Calculated properties

## monoclinic ordered Ag4Al1.5Ga1.5 (space group Pm), Pm-type order, 29% pairs of dissimilar atoms
LDA results
remark: doubtful: it includes the strain energy of another functional's geometry
total energy with respect to the Pm configuration with 67% unlike-atom pairs: -4.963 meV atom⁻¹

## monoclinic InGa2NAsP (space group Pm), Pm-type order, 56% pairs of dissimilar atoms
GGA-PBEsol results
total energy with respect to the Pm configuration with 67% unlike-atom pairs: -0.933 meV atom⁻¹

## monoclinic GeBiSbSe4 (space group Cm)
WC results
remark: doubtful: it includes the strain energy of another functional's geometry
total energy with respect to the Pm configuration with 67% unlike-atom pairs: 2.131 meV atom⁻¹